{"formula": "Sc6PtGa5", "sg": "Cmmm, orthorhombic", "xc": "r²SCAN", "unscreened intraband plasma energy [eV]": 2.79, "minimum unscreened plasma energy over polarizations [eV]": 2.39, "lowest plasmon frequency [eV]": 14.04, "localised surface plasmon Q factor (−ε1/ε2) for 633 nm light": 0.00, "fraction of incident sunlight absorbed by an opaque specimen [%]": 43, "VLT (10 nm film) [%]": 23}